Simulation summary

With r2SCAN meta-GGA, we obtain for the (10-10) surface of Fe6Ga2B (P-62m) (ending in Fe over Ga) a workfunction of 4.58 eV.

Calculations on the (110) surface of scheelite-type KTcO4 (I41/a) (ending in O over O, from the bulk band edges) with HSE06 hybrid DFT yield an E_vac − E_CBM of 3.99 eV.